First-principles data

- TlCaI$_{3}$ [Cmcm]: r2SCAN+rVV10 computed min. direct gap 2.46 eV
- MoS$_{2}$:P (15% WS$_{2}$, [P] = 10^17.85 cm⁻³, growth temperature 650 °C, anion share 0.67): VASP (PBEsol with hybrid band edges) log10 of the p-type carrier density in 1/cm³ 16.37, log10 dopant solubility [cm^-3] 16.95, dopant supersaturation 0.285 eV
- Cs$_{2}$CaF$_{4}$ [I4/mmm]: r²SCAN D$_{calc}$ 4.23 g/cm³, decomposition energy ΔE$_{d}$ (compound minus competing phases) -2 meV atom⁻¹, E$_{coh}$ per atom 4.49 eV per atom
- FeSi$_{53}$ (111) surface [F$\bar{4}$3m], same orientation, cut at a different position: r²SCAN specific surface energy 1.4 J/m^2